DFT-HSE06 predicts that Cd6TeSe5 [No. 8] has a mean distance from Se to its 4 nearest neighbours of 2.671 Å and a mean distance from Te to its 4 nearest neighbours of 2.796 Å.